DFT results

| compound | symmetry | case | method | remark | result |
|---|---|---|---|---|---|
| otherwise hydrogen-terminated Si(001) 2x1 surface | - | reaction Si4H10(g) → Si2H5* + Si2H5* (dissociative adsorption) at neighbouring atoms of two dimers in one row (bare Si and bare Si), 2.36 nm² cell | r²SCAN+rVV10 | not checked against measurements | adsorption energy before reaction (negative if bound) -0.66 eV; energy change on going from the separated reactants to the product -2.77 eV |
| conversion of adsorbed CH3CH(CH3)OH to adsorbed CH3CH(CH3)O plus adsorbed hydrogen on Ir(111) covered beforehand by 1.9 hfac per nm² | - | 1.61 nm² cell, hfac: hexafluoroacetylacetonate | harmonic transition-state theory on RPBE//rev-vdW-DF2 | any barrier to entering the layer is left out; may be too fast, as any rise to the separated fragments isn't counted | log10 of the probability of reaction per impinging gas molecule at 300 °C, provided the layer does not block it -15.1 |
| cubic GaAs | - | interstitial chromium, charge +1, 5 unpaired electrons | r2SCAN | - | onsite force constant Φii of the chromium atom along any direction 4.6 eV/Å² |
| rutile SnO2 | - | gallium–gallium defect pair (Ga_Sn–Ga_Sn), charge -1, spin 1/2, about Cs symmetry, nucleus: Sn with 6 O at 2.05 to 2.09 Å, 3.76 Å from the atom with the most spin | DD-PBE0 on HSE06 geometries | the isotropic part lacks core polarization | isotropic ¹¹⁹Sn hyperfine coupling constant A_iso 10.2 MHz; anisotropic ¹¹⁹Sn hyperfine coupling constant b (A∥ = a + 2b) -0.43 MHz |
| Co | P6_3/mmc | freestanding 1.19-nm-thick (0001)-oriented thin film, 6 atomic layers, with 9.6 F atoms/nm² adsorbed in an ordered layer on the top face, 300 K, current along [1-100] | PBEsol | not checked against measurements | ballistic-limit G/W (chemical potential shift Δμ = -0.2 eV) 14.1 G₀/nm; ballistic-limit G/W (chemical potential shift Δμ = -0.1 eV) 15.0 G₀/nm; ballistic-limit G/W (chemical potential shift Δμ = +0.1 eV) 16.2 G₀/nm; ballistic-limit G/W (chemical potential shift Δμ = +0.2 eV) 17.1 G₀/nm |
| diamond (C) | - | selenium substitutional, charge -1, spin 1/2, about Cs symmetry, nucleus: C with 3 C at 1.51 to 1.52 Å and 1 Se at 1.87 Å, 1.87 Å from the atom with the most spin, the lower in isotropic coupling's size of 2 such | r²SCAN on HSE06 geometries | this charge is never the stable one; probably depends on the cell's size; in a test radical the isotropic part was over 25% off the all-electron value | ¹³C isotropic hyperfine parameter a_iso 125 MHz; ¹³C anisotropic hyperfine parameter b (A∥ = a + 2b) 6.85 MHz |
| amorphous In-Ga-O with In:Ga = 1:5 | - | O atom (of a hydroxyl; neighbours Ga at 2.19 Å (which has 6 O), In at 2.25 Å (5 O), In at 2.31 Å (6 O); H at 0.971 Å; 0.97 Å from the defect) at interstitial H (charge +1; as a hydroxyl; nearest metals Ga at 2.5 Å, In at 2.6 Å, Ga at 2.6 Å, In at 2.6 Å and Ga at 2.7 Å) | LAK with a full core hole on r²SCAN geometries | such values missed their lab check; a learned potential made the glass | ΔE_onset (O K-edge XAS, relative to the same atom without the defect) 1.94 eV; ΔE_centroid (O K-edge XAS, relative to the same atom without the defect) 0.69 eV |
| near-interface N dangling bond back-bonded to three Ga atoms in Al2SiO5/GaN(0001) | - | 1.0 Å into the GaN from interface 2, the N face, (000-1), of GaN against Al2SiO5, total charge 0, reaction: N-H + H′2 → N-H′ + HH′ | r²SCAN + transition-state theory with a kT/h prefactor | one path at one site in one model; not checked against measurements | common logarithm of the forward rate coefficient in s⁻¹, with zero-point correction, at 125 °C -13.7; common logarithm of the forward rate coefficient in s⁻¹, with zero-point correction, at 400 °C -2.6; zero-point-corrected log10 of the reverse reaction rate in s⁻¹ at 125 °C -13.7; zero-point-corrected log10 of the reverse reaction rate in s⁻¹ at 400 °C -2.6 |